Computed values

Compound & Symmetry & Case & Method & Remark & Formation energy E_f [eV] \\
\hline
Mo2CuAl5 & P4/mmm & neutral B_{i}, 32-atom supercell, elemental reference states & PW91 & doubtful: it includes the strain energy of another functional's geometry & 1.04 \\
PbSbO2Br & I4mm & neutral V_{Sb}, 25-atom supercell, elemental reference states & LDA & doubtful: it includes the strain energy of another functional's geometry & 4.81 \\
Sc2InAlO6 & R3 & neutral V_{Al}, 40-atom supercell, elemental reference states & r2SCAN & - & 13.16 \\
TiTaC2 & P4/mmm & neutral V_{C} (next to 2 Ta and 4 Ti), 32-atom supercell, elemental reference states & PET-OMat-S (machine-learned potential) & - & 0.55 \\
Au3Mg2 & P-3m1 & neutral V_{Mg}, supercell of 30 atoms, under magnesium-rich conditions & MS2 & doubtful: it includes the strain energy of another functional's geometry & 2.08 \\
ScAlO3 & C2/m & neutral V_{Al}, 30-atom supercell, elemental reference states & PBE & - & 11.20 \\
Ga2AlNAs2 & Pm & neutral Al_{i}, 24-atom supercell, elemental reference states & PET-OMat-S (machine-learned potential) & - & 1.39 \\
InGaAl5As7 & P1 & neutral As_{i}, 28-atom supercell, elemental reference states & PBEsol & doubtful: it includes the strain energy of another functional's geometry & 2.83 \\
TiSnS3Se & Ima2 & neutral Sn_{Se}, 24-atom supercell, elemental reference states & PBEsol & doubtful: it includes the strain energy of another functional's geometry & 0.11 \\
Hf3S4Se2 & P-3m1 & neutral V_{Hf} (next to 6 S), 36-atom supercell, elemental reference states & PBE & doubtful: it includes the strain energy of another functional's geometry & 8.79 \\
In2Ga3AlAs6 & Pm & neutral V_{In} (site 1 of 2), 24-atom supercell, elemental reference states & MACE-MPA-0 (machine-learned potential) & - & 2.10 \\
Hf2Si & I4/mcm & neutral H_{i}, supercell of 24 atoms, under silicon-rich conditions & MACE-MPA-0 (machine-learned potential) & - & -0.66 \\